First-principles data

[DFT-PBEsol] orthorhombic Al8Cu3Pt (No. 21), -1% (100) biaxial strain: distance from copper to the furthest atom in its first coordination sphere = 2.599 Å, (100) out-of-plane strain = 0.791 %
[DFT-PBE] monoclinic Cu2In2SSe3 (No. 5), +0.8% [010] uniaxial strain: distance from copper to the furthest atom in its first coordination sphere = 2.462 Å
[DFT-PBE] orthorhombic AgCuHgI4 (No. 16): distance from copper to the furthest atom in its first coordination sphere = 2.635 Å
[DFT-PBEsol] orthorhombic CoCu (No. 65), at 5 GPa: distance from copper to the furthest atom in its first coordination sphere = 2.874 Å, relative change in volume ΔV/V0 = -2.346 %
[PBE+D3(BJ)] orthorhombic Cu6STe5 (No. 25): distance from copper to the furthest atom in its first coordination sphere = 2.713 Å
[DFT-PBE] orthorhombic CoCu3Ni2 (No. 47), -1% [010] uniaxial strain: distance from copper to the furthest atom in its first coordination sphere = 2.620 Å, mean transverse strain ε_trans = 0.412 %
[DFT-PBE] orthorhombic BiCu6In (No. 25) (remark: doubtful): distance from copper to the furthest atom in its first coordination sphere = 3.253 Å
[DFT-PBE] orthorhombic Ag2CuSn (No. 25), -1% (001) biaxial strain: distance from copper to the furthest atom in its first coordination sphere = 3.013 Å, (001) out-of-plane strain = 1.210 %
[DFT-PBEsol] orthorhombic ordered Cu3Sn0.5Si0.5 (No. 25), +2.4% [010] uniaxial strain: distance from copper to the furthest atom in its first coordination sphere = 3.095 Å, mean transverse strain ε_trans = -0.840 %
[DFT-PBEsol] monoclinic CuP2 (No. 14), +2.4% [010] uniaxial strain: distance from copper to the furthest atom in its first coordination sphere = 2.436 Å
[DFT-PBEsol] orthorhombic Cu5NiSn2 (No. 38), at 5 GPa: distance from copper to the furthest atom in its first coordination sphere = 2.867 Å, relative change in volume ΔV/V0 = -3.299 %
[DFT-PBEsol] monoclinic Ag2CuO3 (No. 15), +3% [100] uniaxial strain: distance from copper to the furthest atom in its first coordination sphere = 1.912 Å, mean transverse strain ε_trans = -1.538 %
[DFT-r2SCAN] monoclinic Cl2CuFV (No. 12), at 6 GPa: distance from copper to the furthest atom in its first coordination sphere = 2.366 Å, relative change in volume ΔV/V0 = -9.193 %
[DFT-PBEsol] orthorhombic CdCuGa (No. 47), -2.25% (001) biaxial strain: distance from copper to the furthest atom in its first coordination sphere = 2.711 Å
[DFT-PBE] CsAuCuCl3 (Ama2), +1.6% uniaxial strain along [100]: distance from copper to the furthest atom in its first coordination sphere = 2.262 Å, mean transverse strain ε_trans = -0.326 %
[DFT-PBEsol] Ni6AuCu2Sn3 (Immm): distance from copper to the furthest atom in its first coordination sphere = 2.859 Å